DFT results

When ZrRh$_{6}$Al (P4/mmm) is calculated with DFT (r2SCAN), the average volume per atom is 14 Å^3/atom.